CoNi5Pd (space group Imm2, #44) by OFR2 => density of states within about 0.2 eV of the Fermi level 1.249 states/eV per atom, spin polarisation near the Fermi level -76.49 %, largest spin moment on one atom 1.860 μB
AgCoCuNi (space group Pmm2, #25) by HSE06 => volume 13.7 Å³ per atom
La2W (space group I4/mmm, #139) by PET-MAD-S 1.6 (machine-learned potential) (remark: without LO-TO splitting) => highest zone-center phonon 182 cm⁻¹
Ba5YO6 (space group C2/m) by GGA-PBEsol => lattice constant a 6.571 Å, lattice constant b 11.40 Å, lattice constant c 6.524 Å, density 6.283 g/cm³, mean distance to the nearest neighbour 2.484 Å, β of the conventional cell 109.4 °
NbSe (space group P4/nmm, #129) by LDA (remark: doubtful: it relaxed to a cell whose proportions differ from the given one's by over 8%) => formation energy -0.64 eV per atom
CGe3Si6 (space group R3m, #160) by GGA-PBEsol => density of states within about 0.2 eV of the Fermi level 0.095 states/eV per atom
C5H3Cl2HgI2As (space group C2/c, #15) by r2SCAN+D3(BJ) => volume 21.6 Å³ per atom
FeZn4Zr5 (space group P4/mmm, #123) by PBEsol+SOC => magnetic moment 0.05 μB per atom
Al2In3P2Sb3 (space group R3m, #160), -1.2% axial strain in the [1-100] direction by PET-OMat-S (machine-learned potential) => energy relative to the unstrained cell 0.837 meV/atom, uniaxial stress, positive in tension -0.771 GPa
Ca2IrO4 (space group Cmce, #64), pressurized to 8 GPa by GGA-PBEsol (remark: doubtful: two programs disagree under PBEsol) => reflectance at 589 nm 16.96 %, refractive index at 589 nm 2.400
Cl12MoRb2W (space group R-3m, #166), (0001)-plane biaxial strain: +4.5% by PET-OMat-S (machine-learned potential) => volume 33.0 Å³ per atom
Au4HfMg3 (space group P4/mmm, #123) by LDA => formation energy -0.61 eV per atom
HgGaBr4 (space group P-1), +4.5% biaxial strain in the (001) plane, other dimensions held by HSE06+D3 => calculated band gap 3.50 eV
CaCoF5 (space group C2/m, #12), (001)-plane biaxial strain: -3% by r²SCAN (remark: doubtful) => energy relative to the unstrained cell 22.70 meV/atom
CoCu3Pt2 (space group Pmmm, #47), (001)-plane biaxial strain: +1% by HSE06 => density of states within about 0.2 eV of the Fermi level 0.272 states/eV per atom, spin polarisation near the Fermi level -13.80 %, largest spin moment on one atom 2.412 μB
ZrNb3Mo3Al (space group R3) by MACE-MPA-0 (machine-learned potential) => formation energy -0.03 eV per atom
Au2Ga3Zn3 (space group R32, #155) by r²SCAN => bulk modulus 104 GPa
C2N2O6S2 (space group C2/c), at 3 GPa by PET-OMat-S+D3(BJ) (machine-learned potential) (remark: without LO-TO splitting) => highest zone-center phonon 1705 cm⁻¹
S3SeVW (space group R3m, #160) by vdW-DF2 => calculated band gap 0.00 eV
Pb3Ge3S2Se4 (space group P-3m1) by GGA-PBEsol (remark: without LO-TO splitting) => highest zone-center phonon 234 cm⁻¹
Ge7Si2Sn3 (space group Cm, #8), (010)-plane biaxial strain: +1% by LDA => density of states within about 0.4 eV of the Fermi level 0.152 states/eV per atom
CoRu7W2 (space group P3m1, #156), sheared by +2.25% between the [1-100] and [0001] axes by HSE06 (remark: doubtful: the cells may be in different spin or electronic states, so their differences needn't come from the stated change) => density of states within about 0.2 eV of the Fermi level 0.666 states/eV per atom, spin polarisation near the Fermi level 0.85 %, largest spin moment on one atom 1.926 μB
Al3As3GaSb (space group P3m1, #156) by GGA-PBEsol => shear modulus (Hill average) 33.77 GPa, Young's modulus (Hill average) 86.29 GPa, elastic constant C11 112.3 GPa, elastic constant C12 45.89 GPa, elastic constant C13 32.35 GPa, elastic constant C33 136.4 GPa
Al2Fe4Pt (space group R-3m, #166), pressurized to 2 GPa by CHGNet 0.3.0 (machine-learned potential) => volume 12.4 Å³ per atom